Computed values

According to r2SCAN, W2Si (I4/mcm) has an atomic volume of 14 A^3/atom.
At the r2SCAN level, monoclinic Zr<sub>2</sub>Mn<sub>4</sub>Fe<sub>3</sub>C<sub>3</sub> (C2/c) shows an atomic volume of 12 A^3/atom.
At the r2SCAN level, tetragonal SrWNiP<sub>2</sub> (I-4m2) shows an atomic volume of 19 A^3/atom.
At the r2SCAN level, monoclinic Ba<sub>2</sub>ReF<sub>8</sub> (C2/m) shows an atomic volume of 18 A^3/atom.
According to r2SCAN, BaAg2AlF8 (P-1) has an atomic volume of 13 A^3/atom.
According to r2SCAN, tetragonal Ba<sub>4</sub>Sr<sub>3</sub> (I4/mmm) has an atomic volume of 63 A^3/atom.
At the r2SCAN+rVV10 level, triclinic C<sub>16</sub>H<sub>32</sub>N<sub>6</sub>NiO<sub>14</sub> (P-1) shows an atomic volume of 8 A^3/atom.
According to r2SCAN, monoclinic BaSr<sub>8</sub>Au<sub>4</sub> (C2/m) has an atomic volume of 44 A^3/atom.
At the r2SCAN level, tetragonal La<sub>2</sub>Pd<sub>4</sub>AuGe<sub>3</sub> (P-4m2) shows an atomic volume of 20 A^3/atom.
At the r2SCAN level, orthorhombic ScFe<sub>2</sub>C<sub>2</sub> (Fddd) shows an atomic volume of 10 A^3/atom.
According to r2SCAN, Sc3MgPd2 (P4/mmm) has an atomic volume of 20 A^3/atom.
At the r2SCAN+rVV10 level, Ba3GaAs3 (Pnma) shows an atomic volume of 32 A^3/atom.
According to r2SCAN, tetragonal CaRh<sub>2</sub>GeSi (I4mm) has an atomic volume of 17 A^3/atom.
At the r2SCAN+rVV10 level, BrF5 (Cmc21) shows an atomic volume of 14 A^3/atom.
According to r2SCAN, monoclinic CaZn<sub>11</sub>Al (C2/m) has an atomic volume of 16 A^3/atom.
According to r2SCAN, monoclinic Ca<sub>2</sub>RhIrO<sub>6</sub> (C2/m) has an atomic volume of 11 A^3/atom.